Relaxed structures from a DFT study of interstitial O near the interface of SiO2 on Si0.75Ge0.25(001) strained to Si

They can include metastable forms and reference structures, such as a clean host or a free molecule. Learned potentials proposed many of the starting structures, and made any amorphous part.

A periodic cell (Ge20H6O70Si113, charge -2), relaxed in r2SCAN:
209
Lattice="10.8886 0 0 0 10.8886 0 0.5327 0.1803 30.2467" pbc="T T T"
O 8.314 2.747 0.235
O 2.8 8.251 0.183
Si 4.421 4.192 0.641
Si 1.64 7.16 0.599
Si 3.898 9.396 0.643
Si 1.248 1.305 0.667
Si 7.231 1.588 0.703
Si 7.446 7.433 0.726
Si 9.141 9.166 0.694
Si 9.431 3.82 0.798
Si 2.803 5.466 1.84
Si 8.299 5.564 1.935
Si 5.569 8.253 1.913
Si 2.763 0.073 1.99
Si 5.677 2.797 2.032
Si 0.071 8.254 1.96
Si 10.916 2.64 2.149
Si 8.279 10.892 2.065
Si 4.195 6.822 3.243
Si 4.192 1.439 3.302
Si 1.488 4.099 3.292
Si 6.991 4.177 3.376
Si 9.678 6.837 3.351
Si 1.435 9.583 3.36
Si 6.845 9.585 3.381
Si 9.598 1.312 3.497
Si 2.855 8.2 4.647
Si 2.858 2.789 4.694
Ge 0.12 5.434 4.734
Ge 5.517 5.471 4.72
Si 8.277 8.213 4.692
Ge 5.487 0.046 4.761
Si 8.298 2.784 4.764
Ge 0.089 10.852 4.842
Ge 1.506 1.417 6.138
Si 4.176 4.1 6.14
Ge 1.52 6.847 6.112
Ge 6.929 6.856 6.128
Si 4.144 9.522 6.128
Ge 6.914 1.427 6.154
Si 9.652 4.079 6.165
Si 9.586 9.493 6.184
Si 10.999 2.74 7.548
Si 5.53 2.768 7.532
Si 8.287 5.442 7.507
Si 2.85 5.457 7.528
Si 5.527 8.205 7.515
Si 10.987 8.163 7.516
Si 2.828 10.887 7.519
Si 8.266 10.898 7.535
Si 4.173 1.387 8.861
Si 9.621 1.375 8.903
Si 1.5 4.076 8.886
Si 6.935 4.087 8.885
Si 4.188 6.835 8.897
Si 9.637 6.797 8.87
Si 1.463 9.518 8.873
Si 6.898 9.54 8.887
Si 8.278 8.162 10.211
Si 2.866 2.738 10.261
Si 8.28 2.744 10.282
Ge 5.554 5.435 10.278
Ge 10.985 5.404 10.265
Si 2.831 8.199 10.265
Ge 5.505 10.909 10.266
Ge 10.975 10.856 10.282
Si 9.581 9.466 11.639
Ge 1.518 1.36 11.667
Ge 6.878 1.407 11.702
Si 4.206 4.058 11.686
Si 9.64 4.053 11.696
Ge 1.498 6.787 11.669
Ge 6.963 6.82 11.685
Si 4.149 9.556 11.676
Si 11.021 2.7 13.038
Si 10.918 8.093 13.005
Si 5.539 8.216 12.988
Si 8.211 10.81 12.988
Si 2.895 5.417 13.061
Si 8.315 5.413 13.09
Si 2.838 10.889 13.127
Si 5.517 2.768 13.162
Si 9.6 1.269 14.256
Si 1.403 9.417 14.315
Si 1.541 4.031 14.396
Si 4.259 6.859 14.367
Si 6.866 9.499 14.421
Si 6.96 4.115 14.506
Si 9.628 6.778 14.493
Si 4.165 1.392 14.559
Si 10.879 10.723 15.602
Si 8.355 2.623 15.703
Si 2.794 8.133 15.685
Ge 11.07 5.375 15.801
Si 8.24 8.178 15.803
Si 2.999 2.941 15.946
Ge 5.755 5.716 15.851
Ge 5.555 10.875 15.896
O 1.044 0.84 16.352
Si 10.064 3.583 16.979
Si 7.273 1.117 17.141
Si 4.195 4.562 17.084
Si 1.799 6.541 17.094
Si 3.944 9.566 17.1
Si 9.394 9.709 17.092
O 2.292 2.602 17.441
Si 0.785 1.972 17.49
Ge 6.922 7.146 17.519
O 3.01 5.573 17.623
O 8.348 10.865 17.629
H 3.004 10.505 17.772
O 4.99 3.932 18.349
H 9.643 3.975 18.332
O 6.755 1.959 18.424
O 1.085 7.186 18.394
O 9.977 8.919 18.398
Si 5.316 8.532 18.642
O 11.166 1.23 18.821
Si 6.295 3.353 19.113
O 7.531 4.412 19.062
O 9.582 6.369 19.14
Si 10.621 7.628 19.16
Si 8.011 5.949 19.374
O 5.887 9.838 19.45
O 4.748 7.478 19.757
Si 10.921 1.21 20.438
O 5.857 3.058 20.609
O 11.07 8.077 20.632
O 9.352 1.161 20.829
O 4.646 0.749 21.041
O 0.718 2.56 20.961
O 7.767 6.184 20.95
Si 5.651 10.377 20.989
O 0.712 10.713 20.952
O 3.292 2.953 21.212
Si 4.595 7.601 21.39
Si 4.733 2.305 21.512
O 7.069 10.875 21.499
Si 10.924 9.379 21.602
O 1.624 4.928 21.699
O 3.066 7.22 21.737
Si 1.842 3.311 21.848
O 4.973 9.129 21.775
O 9.336 9.619 21.752
Si 8.601 0.177 21.932
O 5.563 6.571 22.144
Si 7.044 5.97 22.416
Si 2.368 6.045 22.615
O 7.01 4.421 22.868
O 5.196 2.502 23.028
O 0.767 9.107 22.996
O 1.656 2.755 23.342
O 8.768 0.719 23.392
O 3.537 5.245 23.384
O 7.773 6.848 23.536
O 1.37 6.679 23.698
Si 6.276 3.364 23.912
H 2.06 3.187 24.102
Si 0.641 8.036 24.206
O 10.008 7.689 24.483
O 7.219 2.414 24.737
O 6.644 10.832 24.766
Si 8.1 0.929 24.92
O 5.417 4.327 24.917
Si 4.03 5.132 24.92
Si 8.545 7.19 24.93
O 9.472 1.881 25.449
O 1.343 8.618 25.516
O 2.832 4.255 25.587
O 4.151 6.577 25.591
O 8.737 5.78 25.751
O 7.808 8.264 25.821
O 5.471 8.879 25.885
Si 7.009 9.764 25.993
H 2.799 10.625 26.044
O 8.48 10.677 26.089
O 0.807 2.841 26.418
Si 4.632 7.767 26.615
Si 2.159 9.449 26.639
Si 10.171 2.347 26.76
Si 2.068 3.685 26.88
Si 8.969 5.228 27.243
O 3.267 8.426 27.258
O 9.417 3.684 27.367
O 6.65 10.124 27.645
O 3.101 2.725 27.668
O 5.271 4.27 27.698
O 1.668 4.929 27.836
O 5.402 6.942 27.826
O 1.117 9.962 27.786
O 10.361 1.241 27.976
O 5.38 1.572 27.997
O 10.16 6.126 27.955
O 7.609 5.431 28.103
Si 4.574 2.923 28.274
Si 6.027 5.562 28.347
Si 6.095 0.277 28.671
Si 10.993 10.833 28.688
Si 0.567 5.625 28.775
O 9.902 9.82 29.382
O 1.333 6.834 29.541
H 7.697 7.38 29.543
O 4.997 10.405 29.629
O 7.21 0.939 29.681
O 4.424 3.202 29.877
O 10.944 4.541 29.871
O 0.91 0.431 30.034
H 2.389 2.458 30.01
O 5.787 5.455 29.978

A periodic cell (Ge20H6O70Si113, charge -2), relaxed in r2SCAN:
209
Lattice="10.8886 0 0 0 10.8886 0 0.5327 0.1803 30.2467" pbc="T T T"
O 2.842 8.21 0.184
O 8.369 2.727 0.269
Si 1.686 7.118 0.632
Si 1.295 1.264 0.719
Si 4.389 4.144 0.663
Si 9.159 9.118 0.74
Si 3.957 9.337 0.654
Si 7.266 1.607 0.78
Si 7.473 7.387 0.758
Si 9.5 3.772 0.869
Si 2.813 5.426 1.887
Si 5.6 8.204 1.947
Si 2.84 0.044 1.994
Si 8.351 5.531 1.959
Si 0.105 8.221 1.976
Si 5.692 2.8 2.064
Si 8.295 10.86 2.092
Si 0.066 2.577 2.212
Si 4.229 1.419 3.33
Si 1.506 4.064 3.336
Si 4.217 6.786 3.273
Si 7.021 4.168 3.4
Si 9.711 6.816 3.377
Si 1.479 9.56 3.359
Si 6.864 9.556 3.407
Si 9.611 1.266 3.539
Si 2.886 2.762 4.717
Ge 5.545 5.452 4.748
Si 2.876 8.173 4.66
Si 8.303 8.191 4.705
Si 8.312 2.758 4.781
Ge 0.136 5.406 4.761
Ge 5.512 10.91 4.785
Ge 0.125 10.813 4.856
Ge 1.536 6.829 6.128
Ge 6.95 6.849 6.146
Si 4.156 9.502 6.14
Ge 1.523 1.397 6.151
Ge 6.93 1.409 6.174
Si 4.197 4.079 6.157
Si 9.66 4.058 6.182
Si 9.607 9.468 6.196
Si 5.541 2.749 7.545
Si 2.865 5.437 7.535
Si 8.297 5.426 7.515
Si 10.995 8.139 7.527
Si 5.539 8.193 7.524
Si 2.841 10.867 7.527
Si 8.286 10.877 7.541
Si 11.011 2.721 7.553
Si 4.176 1.375 8.867
Si 9.631 1.362 8.905
Si 1.508 4.061 8.89
Si 6.942 4.076 8.885
Si 4.197 6.825 8.897
Si 9.638 6.783 8.879
Si 1.469 9.503 8.872
Si 6.909 9.529 8.892
Si 8.28 8.151 10.218
Si 2.869 2.726 10.267
Si 8.287 2.736 10.271
Ge 5.559 5.423 10.272
Ge 10.984 5.387 10.261
Si 2.834 8.187 10.255
Ge 10.981 10.842 10.279
Ge 5.511 10.901 10.263
Si 9.584 9.463 11.639
Ge 1.513 1.352 11.667
Ge 6.881 1.414 11.686
Si 9.634 4.045 11.693
Si 4.208 4.057 11.683
Ge 1.494 6.78 11.652
Ge 6.953 6.812 11.685
Si 4.142 9.552 11.663
Si 11.009 2.691 13.031
Si 2.884 5.417 13.041
Si 10.919 8.082 12.994
Si 5.516 8.209 12.974
Si 8.209 10.821 12.968
Si 8.306 5.405 13.084
Si 2.834 10.88 13.118
Si 5.528 2.772 13.15
Si 9.58 1.278 14.259
Si 1.398 9.405 14.307
Si 1.531 4.031 14.37
Si 4.217 6.869 14.355
Si 6.857 9.506 14.372
Si 4.169 1.396 14.527
Si 6.95 4.127 14.513
Si 9.62 6.776 14.474
Si 10.867 10.716 15.578
Si 8.354 2.644 15.722
Si 2.772 8.14 15.713
Si 8.223 8.195 15.748
Ge 11.065 5.373 15.778
Ge 5.724 5.752 15.817
Si 3.011 2.956 15.898
Ge 5.552 10.87 15.853
O 1.062 0.827 16.294
Si 10.094 3.58 16.982
Si 7.256 1.105 17.109
Si 4.173 4.586 17.051
Si 1.756 6.539 17.115
Si 3.943 9.598 17.094
Si 9.378 9.701 17.062
Si 0.819 1.959 17.432
O 2.324 2.583 17.394
Ge 6.897 7.182 17.445
O 2.978 5.571 17.619
O 8.343 10.867 17.601
H 3.005 10.563 17.728
O 4.963 3.911 18.29
O 6.688 1.911 18.391
H 9.797 3.984 18.366
O 0.994 7.12 18.415
O 9.93 8.896 18.365
Si 5.347 8.603 18.637
O 7.59 4.365 18.695
O 0.346 1.198 18.772
Si 6.332 3.385 18.985
Si 7.889 5.91 19.25
O 9.471 6.383 19.186
Si 10.532 7.61 19.179
O 5.963 9.935 19.396
O 4.755 7.631 19.797
Si 10.994 1.278 20.379
O 5.986 3.191 20.527
O 7.134 5.99 20.612
O 11.048 8.172 20.594
O 9.406 1.329 20.749
O 0.832 2.636 20.834
O 4.673 0.936 20.903
Si 5.657 10.544 20.887
O 0.699 10.788 20.998
O 3.39 3.152 21.157
Si 4.828 2.479 21.397
Si 4.693 7.777 21.44
O 7.049 0.21 21.477
O 1.677 5.064 21.59
Si 10.857 9.437 21.578
Si 1.906 3.45 21.728
O 4.938 9.374 21.731
O 9.286 9.791 21.706
Si 8.607 0.358 21.796
O 3.152 7.37 21.801
O 8.797 6.821 22.171
O 5.728 6.948 22.291
Si 7.311 6.312 22.429
Si 2.389 6.164 22.553
O 5.317 2.628 22.926
O 7.078 4.682 22.893
O 0.62 9.155 23.016
O 1.67 2.885 23.224
O 8.776 0.952 23.285
O 3.517 5.31 23.351
O 1.338 6.725 23.641
Si 6.307 3.618 23.783
H 2.084 3.327 23.971
O 7.313 6.954 24.114
Si 0.567 8.038 24.181
O 7.245 2.595 24.65
O 9.97 7.719 24.631
Si 8.116 1.244 24.723
O 5.369 4.343 24.909
Si 3.993 5.156 24.871
Si 8.51 7.222 25.101
O 7.257 10.823 25.196
O 2.79 4.264 25.547
O 1.353 8.625 25.473
O 4.106 6.597 25.581
O 9.341 1.499 25.762
O 8.802 5.824 25.929
O 5.504 8.885 25.997
H 2.8 10.617 26.053
O 8.066 8.422 26.169
Si 6.961 9.589 26.218
O 0.762 2.751 26.368
Si 4.599 7.704 26.641
Si 2.145 9.43 26.613
Si 2.032 3.64 26.817
Si 10.182 2.269 26.887
O 3.277 8.433 27.253
O 9.4 3.611 27.366
Si 8.973 5.186 27.369
O 3.073 2.688 27.613
O 5.24 4.22 27.694
O 6.933 10.277 27.703
O 1.591 4.857 27.783
O 5.433 6.894 27.797
O 1.117 9.932 27.778
O 5.327 1.507 28.007
O 10.416 1.198 28.098
O 7.584 5.313 28.19
O 10.124 6.036 28.169
Si 4.527 2.882 28.274
Si 6.001 5.494 28.37
Si 6.137 0.307 28.743
Si 11.063 10.764 28.782
Si 0.607 5.54 28.855
O 9.935 9.771 29.416
O 1.43 6.746 29.551
H 7.707 7.345 29.573
O 5.103 10.26 29.579
O 7.197 1.023 29.727
O 4.393 3.16 29.873
O 11.07 4.425 29.948
H 2.347 2.414 30.002
O 5.706 5.433 29.98
O 1.002 0.324 30.103

A periodic cell (Ge20H6O70Si113, charge -1, net moment 1 μB), relaxed in r2SCAN:
209
Lattice="10.8886 0 0 0 10.8886 0 0.5327 0.1803 30.2467" pbc="T T T"
O 8.327 2.696 0.243
O 2.829 8.185 0.186
Si 1.664 7.106 0.629
Si 3.979 9.294 0.611
Si 1.263 1.288 0.67
Si 7.249 1.538 0.73
Si 4.458 4.074 0.734
Si 9.147 9.112 0.749
Si 9.452 3.772 0.793
Si 7.462 7.381 0.768
Si 2.83 0.034 1.917
Si 2.841 5.418 1.861
Si 8.336 5.516 1.945
Si 0.106 8.216 1.982
Si 5.595 8.194 1.964
Si 5.715 2.711 2.108
Si 8.296 10.85 2.096
Si 0.053 2.615 2.16
Si 4.207 1.37 3.327
Si 1.513 4.068 3.31
Si 4.218 6.774 3.277
Si 1.492 9.565 3.333
Si 7.028 4.141 3.398
Si 9.706 6.8 3.366
Si 6.862 9.55 3.414
Si 9.622 1.285 3.507
Si 2.883 2.751 4.702
Ge 5.553 5.435 4.741
Si 2.882 8.177 4.654
Si 8.307 8.181 4.706
Si 8.332 2.756 4.785
Ge 0.15 5.407 4.751
Ge 0.138 10.828 4.827
Ge 5.507 10.894 4.795
Ge 1.528 1.395 6.148
Si 4.202 4.07 6.146
Ge 1.543 6.833 6.121
Ge 6.956 6.835 6.142
Ge 6.936 1.407 6.165
Si 9.68 4.058 6.182
Si 4.162 9.49 6.151
Si 9.624 9.476 6.176
Si 5.556 2.752 7.543
Si 2.879 5.442 7.528
Si 8.315 5.428 7.517
Si 5.554 8.184 7.529
Si 11.012 8.152 7.522
Si 2.851 10.872 7.53
Si 8.301 10.881 7.532
Si 0.14 2.723 7.558
Si 4.194 1.378 8.867
Si 9.645 1.364 8.906
Si 1.526 4.068 8.889
Si 6.957 4.08 8.89
Si 4.212 6.821 8.904
Si 9.66 6.791 8.875
Si 1.484 9.511 8.88
Si 6.927 9.531 8.887
Si 8.303 8.159 10.216
Si 2.892 2.736 10.267
Si 8.307 2.741 10.28
Ge 5.581 5.431 10.284
Ge 11.012 5.401 10.263
Si 2.856 8.195 10.264
Ge 5.534 10.906 10.261
Ge 11 10.854 10.289
Si 9.602 9.469 11.642
Ge 1.538 1.367 11.671
Ge 6.901 1.413 11.692
Si 4.228 4.063 11.69
Si 9.661 4.06 11.693
Ge 1.519 6.791 11.663
Ge 6.982 6.826 11.69
Si 4.171 9.561 11.67
Si 11.041 2.715 13.037
Si 10.942 8.097 13.002
Si 5.558 8.23 12.987
Si 8.229 10.821 12.98
Si 2.917 5.433 13.056
Si 8.34 5.425 13.089
Si 2.864 10.897 13.122
Si 5.551 2.778 13.154
Si 9.609 1.289 14.245
Si 1.426 9.425 14.306
Si 1.556 4.06 14.389
Si 4.269 6.884 14.365
Si 6.881 9.522 14.414
Si 4.197 1.41 14.541
Si 6.984 4.133 14.503
Si 9.65 6.793 14.492
Si 10.906 10.751 15.572
Si 8.38 2.648 15.704
Si 2.808 8.156 15.699
Ge 11.095 5.405 15.812
Ge 5.777 5.749 15.834
Si 8.27 8.214 15.789
Si 3.045 2.98 15.902
Ge 5.579 10.903 15.894
O 1.094 0.887 16.268
Si 10.096 3.602 16.977
Si 7.297 1.146 17.14
Si 4.214 4.601 17.062
Si 1.815 6.572 17.121
Si 3.961 9.605 17.098
Si 9.425 9.749 17.074
Si 0.849 2.003 17.421
O 2.351 2.627 17.403
Ge 6.933 7.188 17.49
O 3.029 5.598 17.632
O 8.375 10.895 17.627
H 3.024 10.54 17.779
O 5.009 3.953 18.32
H 9.688 3.966 18.345
O 6.779 1.979 18.437
O 1.108 7.208 18.439
O 10.002 8.954 18.383
Si 5.335 8.566 18.635
O 0.402 1.217 18.751
Si 6.311 3.386 19.088
O 7.55 4.444 19.056
O 9.588 6.406 19.143
Si 10.625 7.667 19.16
Si 8.009 5.994 19.326
O 5.935 9.864 19.455
O 4.749 7.529 19.767
Si 10.948 1.252 20.332
O 9.341 1.181 20.579
O 5.847 3.118 20.59
O 11.002 8.149 20.65
O 0.678 2.618 20.908
O 7.715 6.267 20.896
O 4.636 0.805 20.993
Si 5.642 10.432 20.963
O 0.705 10.783 20.952
O 3.263 3.001 21.21
Si 4.572 7.673 21.389
Si 4.713 2.357 21.462
O 7.044 10.964 21.53
Si 10.905 9.462 21.604
O 1.605 4.98 21.688
Si 8.604 0.334 21.773
Si 1.798 3.358 21.812
O 3.047 7.276 21.75
O 4.943 9.207 21.763
O 9.331 9.773 21.831
O 5.547 6.675 22.188
Si 7.037 6.071 22.367
Si 2.328 6.103 22.611
O 6.979 4.52 22.834
O 5.19 2.545 22.99
O 0.748 9.178 22.996
O 8.818 1.173 23.115
O 1.573 2.8 23.304
O 3.483 5.313 23.419
O 7.845 6.906 23.469
O 1.295 6.73 23.674
Si 6.221 3.474 23.835
H 2.024 3.19 24.061
Si 0.63 8.112 24.205
Si 8.296 1.295 24.65
O 9.995 7.843 24.577
O 7.221 2.526 24.655
O 5.69 10.289 24.769
O 5.379 4.356 24.905
Si 3.96 5.117 24.944
Si 8.526 7.271 24.898
O 7.84 10.781 25.217
O 9.573 1.786 25.509
O 1.398 8.699 25.474
O 2.799 4.164 25.569
O 8.727 5.867 25.732
O 4.058 6.503 25.726
O 7.678 8.328 25.723
Si 6.697 9.673 25.933
H 2.957 10.506 26.31
O 5.352 8.724 26.44
O 0.794 2.814 26.546
Si 2.119 9.386 26.744
Si 10.164 2.362 26.864
Si 2.081 3.674 26.923
Si 4.418 7.564 26.915
Si 8.945 5.278 27.216
O 9.317 3.694 27.281
O 3.013 8.213 27.444
O 6.92 10.334 27.48
O 3.106 2.728 27.713
O 5.411 4.065 27.768
O 1.689 4.958 27.818
O 0.985 9.968 27.759
O 10.17 6.102 27.936
O 10.226 1.206 28.021
O 7.581 5.517 28.048
O 5.248 1.397 28.074
O 5.128 6.68 28.095
Si 4.572 2.811 28.359
Si 6.033 5.405 28.456
Si 6.169 0.196 28.654
Si 10.93 10.818 28.746
Si 0.567 5.598 28.783
O 9.856 9.798 29.429
O 5.204 10.086 29.523
O 1.304 6.783 29.597
H 7.69 7.355 29.583
O 7.208 0.924 29.684
O 10.919 4.453 29.8
O 4.413 3.119 29.948
O 0.889 0.43 30.037
H 2.34 2.445 29.979
O 5.951 5.239 30.082

A periodic cell (Ge20H6O70Si113, charge -1, net moment 1 μB), relaxed in r2SCAN:
209
Lattice="10.8886 0 0 0 10.8886 0 0.5327 0.1803 30.2467" pbc="T T T"
O 2.837 8.208 0.181
O 8.361 2.725 0.267
Si 1.681 7.116 0.627
Si 1.289 1.268 0.719
Si 4.386 4.139 0.662
Si 9.153 9.115 0.74
Si 3.952 9.336 0.65
Si 7.262 1.601 0.776
Si 7.466 7.386 0.755
Si 9.49 3.775 0.862
Si 2.811 5.426 1.884
Si 5.596 8.206 1.947
Si 2.836 0.046 1.99
Si 8.344 5.532 1.958
Si 0.102 8.219 1.973
Si 5.689 2.795 2.062
Si 8.294 10.86 2.09
Si 0.063 2.587 2.208
Si 4.227 1.416 3.329
Si 1.504 4.069 3.337
Si 4.216 6.785 3.272
Si 7.015 4.166 3.398
Si 9.709 6.815 3.376
Si 1.476 9.561 3.356
Si 6.861 9.557 3.407
Si 9.613 1.268 3.533
Si 2.884 2.763 4.718
Ge 5.545 5.453 4.748
Si 2.875 8.175 4.66
Si 8.302 8.192 4.708
Si 8.313 2.758 4.781
Ge 0.137 5.412 4.763
Ge 5.513 10.913 4.787
Ge 0.126 10.817 4.854
Ge 1.537 6.832 6.129
Ge 6.949 6.847 6.145
Si 4.157 9.505 6.14
Ge 1.523 1.398 6.151
Ge 6.931 1.411 6.174
Si 4.198 4.081 6.156
Si 9.662 4.061 6.181
Si 9.609 9.473 6.195
Si 5.546 2.753 7.547
Si 2.868 5.443 7.537
Si 8.3 5.431 7.517
Si 11 8.146 7.53
Si 5.543 8.195 7.525
Si 2.843 10.873 7.529
Si 8.29 10.883 7.543
Si 11.015 2.724 7.555
Si 4.181 1.379 8.868
Si 9.636 1.366 8.908
Si 1.511 4.066 8.891
Si 6.945 4.082 8.889
Si 4.202 6.828 8.901
Si 9.645 6.787 8.88
Si 1.473 9.51 8.877
Si 6.912 9.534 8.893
Si 8.286 8.157 10.219
Si 2.875 2.732 10.268
Si 8.292 2.741 10.276
Ge 5.565 5.43 10.278
Ge 10.992 5.394 10.263
Si 2.841 8.193 10.26
Ge 5.517 10.906 10.265
Ge 10.988 10.85 10.284
Si 9.59 9.469 11.64
Ge 1.52 1.359 11.67
Ge 6.886 1.416 11.689
Si 4.214 4.062 11.685
Si 9.642 4.052 11.693
Ge 1.501 6.785 11.655
Ge 6.962 6.819 11.687
Si 4.151 9.558 11.667
Si 11.018 2.7 13.035
Si 2.892 5.424 13.046
Si 10.928 8.089 12.995
Si 5.529 8.218 12.978
Si 8.216 10.826 12.972
Si 8.316 5.414 13.085
Si 2.843 10.888 13.121
Si 5.534 2.776 13.152
Si 9.587 1.287 14.259
Si 1.406 9.414 14.307
Si 1.538 4.04 14.376
Si 4.229 6.878 14.356
Si 6.864 9.515 14.383
Si 4.176 1.402 14.533
Si 6.96 4.13 14.508
Si 9.632 6.782 14.477
Si 10.879 10.729 15.576
Si 8.36 2.65 15.722
Si 2.781 8.148 15.71
Ge 11.075 5.385 15.785
Ge 5.732 5.748 15.814
Si 8.243 8.206 15.753
Si 3.015 2.96 15.904
Ge 5.56 10.882 15.865
O 1.072 0.843 16.293
Si 10.097 3.591 16.981
Si 7.267 1.117 17.119
Si 4.18 4.589 17.051
Si 1.774 6.549 17.114
Si 3.947 9.604 17.096
Si 9.394 9.72 17.065
Si 0.823 1.971 17.432
O 2.328 2.595 17.404
Ge 6.901 7.189 17.434
O 2.994 5.581 17.625
O 8.353 10.877 17.611
H 3.014 10.559 17.753
O 4.972 3.917 18.295
O 6.711 1.921 18.414
H 9.781 3.989 18.363
O 1.024 7.142 18.421
O 9.955 8.922 18.374
Si 5.35 8.594 18.628
O 0.342 1.2 18.767
O 7.582 4.386 18.764
Si 6.327 3.386 19.002
Si 7.912 5.94 19.231
O 9.494 6.41 19.202
Si 10.564 7.635 19.171
O 5.971 9.913 19.406
O 4.771 7.605 19.79
Si 10.983 1.274 20.368
O 5.96 3.203 20.545
O 11.046 8.168 20.614
O 9.395 1.29 20.743
O 7.25 6.067 20.659
O 0.795 2.639 20.84
O 4.687 0.918 20.905
Si 5.662 10.521 20.892
O 0.714 10.794 20.991
O 3.363 3.118 21.165
Si 4.808 2.461 21.4
Si 4.661 7.766 21.422
O 7.056 0.153 21.503
O 1.659 5.048 21.599
Si 10.895 9.448 21.588
Si 1.88 3.431 21.736
O 4.931 9.349 21.732
Si 8.613 0.333 21.812
O 3.127 7.352 21.78
O 9.318 9.771 21.759
O 8.789 6.724 22.173
O 5.681 6.908 22.284
Si 7.218 6.257 22.428
Si 2.381 6.146 22.552
O 5.29 2.606 22.935
O 7.04 4.657 22.889
O 0.679 9.159 23.018
O 1.641 2.87 23.232
O 8.774 0.961 23.287
O 3.516 5.301 23.346
O 1.345 6.719 23.648
Si 6.273 3.588 23.797
H 2.063 3.302 23.982
O 7.396 6.974 24.016
Si 0.59 8.043 24.181
O 9.962 7.712 24.537
Si 8.111 1.24 24.726
O 7.236 2.591 24.652
O 5.357 4.345 24.91
Si 3.972 5.15 24.875
Si 8.53 7.235 25.094
O 7.239 10.821 25.18
O 2.772 4.255 25.54
O 1.315 8.606 25.509
O 4.093 6.595 25.575
O 9.329 1.49 25.768
O 8.785 5.838 25.91
O 5.502 8.864 25.98
H 2.779 10.605 26.025
O 8.061 8.43 26.127
Si 6.944 9.594 26.208
O 0.754 2.743 26.37
Si 4.585 7.699 26.643
Si 2.131 9.433 26.624
Si 2.024 3.631 26.82
Si 10.172 2.267 26.891
O 9.387 3.618 27.339
O 3.271 8.438 27.251
Si 8.968 5.191 27.357
O 3.073 2.682 27.605
O 5.24 4.214 27.688
O 6.923 10.268 27.692
O 1.59 4.854 27.779
O 5.422 6.888 27.791
O 1.117 9.95 27.787
O 5.327 1.503 28.002
O 10.4 1.203 28.105
O 10.128 6.044 28.135
O 7.579 5.325 28.171
Si 4.526 2.877 28.272
Si 5.996 5.489 28.369
Si 6.133 0.302 28.741
Si 0.602 5.543 28.845
Si 11.05 10.771 28.793
O 9.926 9.765 29.412
O 1.423 6.747 29.544
H 7.702 7.345 29.57
O 5.099 10.252 29.572
O 7.199 1.014 29.719
O 4.388 3.158 29.869
O 11.045 4.429 29.929
H 2.339 2.405 29.988
O 5.709 5.426 29.976
O 0.979 0.328 30.117
